Calculated properties

Within r2SCAN+SOC, electrons in Mg(HSeO3)2 (P21/c) is found to have a highest power factor normalised by the relaxation time at 300 K of 6.2 ×10¹⁰ W/(m K² s), a highest power factor normalised by the relaxation time at 600 K of 15 ×10¹⁰ W/(m K² s) and a highest power factor normalised by the relaxation time at 900 K of 22 ×10¹⁰ W/(m K² s). Within HSE06+SOC, hole carriers in K2PdBr4 (dipotassium tetrabromopalladate) (P4/mmm, No. 123) is found to have a highest power factor normalised by the relaxation time at 300 K of 11 ×10¹⁰ W/(m K² s), a highest power factor normalised by the relaxation time at 600 K of 21 ×10¹⁰ W/(m K² s) and a highest power factor normalised by the relaxation time at 900 K of 23 ×10¹⁰ W/(m K² s). Within HSE06+SOC, hole carriers in NiPd3S4 (P42/m, No. 84) is found to have a highest power factor normalised by the relaxation time at 300 K of 12 ×10¹⁰ W/(m K² s), a highest power factor normalised by the relaxation time at 600 K of 25 ×10¹⁰ W/(m K² s) and a highest power factor normalised by the relaxation time at 900 K of 33 ×10¹⁰ W/(m K² s). Within HSE06+SOC, hole carriers in ZnZrO3 (zinc zirconate) (R-3c, No. 167) is found to have a highest power factor normalised by the relaxation time at 300 K of 20 ×10¹⁰ W/(m K² s), a highest power factor normalised by the relaxation time at 600 K of 52 ×10¹⁰ W/(m K² s) and a highest power factor normalised by the relaxation time at 900 K of 70 ×10¹⁰ W/(m K² s). Within HSE06+SOC, hole carriers in AgRhGeS4 (Imma, No. 74) is found to have a highest power factor normalised by the relaxation time at 300 K of 16 ×10¹⁰ W/(m K² s), a highest power factor normalised by the relaxation time at 600 K of 44 ×10¹⁰ W/(m K² s) and a highest power factor normalised by the relaxation time at 900 K of 61 ×10¹⁰ W/(m K² s). Within r2SCAN+SOC, hole carriers in CaTiS3 (calcium titanium sulfide) (Pnma, No. 62) (remark: The undoped crystal's own electrons and holes change the coefficient by 10 μV/K or more up to 10¹⁸ per cm³ at 600 K and up to 10¹⁹ at 900 K, and the second set's often at heavier doping and lower temperature too. Those values, of which some even have their sign reversed, hang on the gap, and on giving electrons and holes the same relaxation time. r2SCAN usually makes a gap too narrow. HSE06 gives these bands a gap of 1.00 eV) is found to have a highest power factor normalised by the relaxation time at 900 K of 43 ×10¹⁰ W/(m K² s). Holes in BaAuTeF (P4/nmm) was studied in r2SCAN+SOC (remark: The undoped crystal's own electrons and holes change the coefficient by 10 μV/K or more up to 10¹⁸ per cm³ at 900 K, and the second set's often at heavier doping and lower temperature too. Those values hang on the gap, and on giving electrons and holes the same relaxation time. r2SCAN usually makes a gap too narrow. HSE06 gives these bands a gap of 1.33 eV), where its maximum PF/τ at 300 K with a Seebeck coefficient of at least 100 μV/K in magnitude equals 6.0 ×10¹⁰ W/(m K² s). Within HSE06+SOC, free carriers (electrons) in hexagonal GST225 is found to have a maximum PF/τ at 300 K with a Seebeck coefficient of at least 100 μV/K in magnitude of 4.3 ×10¹⁰ W/(m K² s). Electrons in Ga4Se3S (P63mc) was studied in HSE06+SOC, where its highest power factor normalised by the relaxation time at 300 K equals 13 ×10¹⁰ W/(m K² s), its highest power factor normalised by the relaxation time at 600 K equals 38 ×10¹⁰ W/(m K² s) and its highest power factor normalised by the relaxation time at 900 K equals 70 ×10¹⁰ W/(m K² s). Free carriers (electrons) in marcasite ferrous disulfide was studied in HSE06+SOC, where its highest power factor normalised by the relaxation time at 600 K equals 23 ×10¹⁰ W/(m K² s) and its highest power factor normalised by the relaxation time at 900 K equals 52 ×10¹⁰ W/(m K² s). Within r2SCAN+SOC, hole carriers in BaRh2Si9 (C2/c, No. 15) (remark: The undoped crystal's own electrons and holes change the coefficient by 10 μV/K or more up to 10¹⁹ per cm³ at 300 K, up to 10²⁰ at 600 K and up to 10²⁰ at 900 K, and the second set's often at heavier doping and lower temperature too. Those values hang on the gap, and on giving electrons and holes the same relaxation time. HSE06 gives these bands a gap of 0.33 eV) is found to have a highest power factor normalised by the relaxation time at 900 K of 57 ×10¹⁰ W/(m K² s). Hole carriers in NaCuO (I4/mmm, No. 139) was studied in HSE06+SOC (remark: The holes are so heavy that they may hop rather than move in bands, which the calculation assumes), where its highest power factor normalised by the relaxation time at 300 K equals 9.5 ×10¹⁰ W/(m K² s), its highest power factor normalised by the relaxation time at 600 K equals 17 ×10¹⁰ W/(m K² s) and its highest power factor normalised by the relaxation time at 900 K equals 24 ×10¹⁰ W/(m K² s). Free carriers (electrons) in MoNiP2 (P63/mmc, No. 194) was studied in r2SCAN+SOC (remark: The undoped crystal's own electrons and holes change the coefficient by 10 μV/K or more up to 10²¹ per cm³ at 300 K, up to 10²¹ at 600 K and up to 10²¹ at 900 K, and the second set's often at heavier doping and lower temperature too. Those values hang on the overlap, and on giving electrons and holes the same relaxation time. r2SCAN can close a real gap. HSE06 gives these bands no gap), where its highest power factor normalised by the relaxation time at 600 K equals 0.89 ×10¹⁰ W/(m K² s) and its highest power factor normalised by the relaxation time at 900 K equals 2.1 ×10¹⁰ W/(m K² s). Within r2SCAN+SOC, hole carriers in AgSeF5 (Cc, No. 9) (remark: The holes are so heavy that they may hop rather than move in bands, which the calculation assumes) is found to have a highest power factor normalised by the relaxation time at 600 K of 6.3 ×10¹⁰ W/(m K² s) and a highest power factor normalised by the relaxation time at 900 K of 5.2 ×10¹⁰ W/(m K² s). Within r2SCAN+SOC, free carriers (electrons) in WSe2 (tungsten(IV) selenide) (P63mc, No. 186) (remark: The undoped crystal's own electrons and holes change the coefficient by 10 μV/K or more up to 10¹⁸ per cm³ at 900 K, and the second set's often at heavier doping and lower temperature too. Those values hang on the gap, and on giving electrons and holes the same relaxation time. r2SCAN usually makes a gap too narrow. HSE06 gives these bands a gap of 1.46 eV) is found to have a highest power factor normalised by the relaxation time at 300 K of 15 ×10¹⁰ W/(m K² s), a highest power factor normalised by the relaxation time at 600 K of 52 ×10¹⁰ W/(m K² s) and a highest power factor normalised by the relaxation time at 900 K of 84 ×10¹⁰ W/(m K² s). Free carriers (electrons) in CsAuCl4 (caesium tetrachloroaurate) (C2/c, No. 15) was studied in r2SCAN+SOC, where its highest power factor normalised by the relaxation time at 600 K equals 17 ×10¹⁰ W/(m K² s) and its highest power factor normalised by the relaxation time at 900 K equals 16 ×10¹⁰ W/(m K² s). Hole carriers in LaNb7O19 (P321, No. 150) was studied in r2SCAN+SOC, where its highest power factor normalised by the relaxation time at 300 K equals 5.1 ×10¹⁰ W/(m K² s), its highest power factor normalised by the relaxation time at 600 K equals 7.8 ×10¹⁰ W/(m K² s) and its highest power factor normalised by the relaxation time at 900 K equals 11 ×10¹⁰ W/(m K² s). Free carriers (electrons) in Sr2PO3N (Pnma, No. 62) was studied in r2SCAN+SOC, where its highest power factor normalised by the relaxation time at 600 K equals 10 ×10¹⁰ W/(m K² s) and its highest power factor normalised by the relaxation time at 900 K equals 19 ×10¹⁰ W/(m K² s). Within HSE06+SOC, hole carriers in KH4F5 (I41/a, No. 88) (remark: The holes are so heavy that they may hop rather than move in bands, which the calculation assumes) is found to have a highest power factor normalised by the relaxation time at 300 K of 3.1 ×10¹⁰ W/(m K² s), a highest power factor normalised by the relaxation time at 600 K of 2.9 ×10¹⁰ W/(m K² s) and a highest power factor normalised by the relaxation time at 900 K of 2.8 ×10¹⁰ W/(m K² s). Within HSE06+SOC, free carriers (electrons) in Ge4Se3S (P-1, No. 2) is found to have a highest power factor normalised by the relaxation time at 900 K of 97 ×10¹⁰ W/(m K² s). Hole carriers in Mg2Rh5BeB2 (P4/mbm, No. 127) was studied in r2SCAN+SOC (remark: The undoped crystal's own electrons and holes change the coefficient by 10 μV/K or more up to 10²¹ per cm³ at 300 K, up to 10²¹ at 600 K and up to 10²¹ at 900 K, and the second set's often at heavier doping and lower temperature too. Those values hang on the overlap, and on giving electrons and holes the same relaxation time. r2SCAN can close a real gap), where its highest power factor normalised by the relaxation time at 600 K equals 0.72 ×10¹⁰ W/(m K² s) and its highest power factor normalised by the relaxation time at 900 K equals 2.6 ×10¹⁰ W/(m K² s). Free carriers (electrons) in Ba6Hf5S16 (I4/mmm, No. 139) was studied in HSE06+SOC, where its highest power factor normalised by the relaxation time at 300 K equals 4.1 ×10¹⁰ W/(m K² s), its highest power factor normalised by the relaxation time at 600 K equals 14 ×10¹⁰ W/(m K² s) and its highest power factor normalised by the relaxation time at 900 K equals 28 ×10¹⁰ W/(m K² s). Within HSE06+SOC, free carriers (electrons) in Ba2ZrSnO6 (Fm-3m, No. 225) is found to have a highest power factor normalised by the relaxation time at 300 K of 8.6 ×10¹⁰ W/(m K² s), a highest power factor normalised by the relaxation time at 600 K of 31 ×10¹⁰ W/(m K² s) and a highest power factor normalised by the relaxation time at 900 K of 59 ×10¹⁰ W/(m K² s). Within r2SCAN+SOC, electrons in Mg3BN3 (P63/mmc) is found to have a highest power factor normalised by the relaxation time at 300 K of 2.5 ×10¹⁰ W/(m K² s).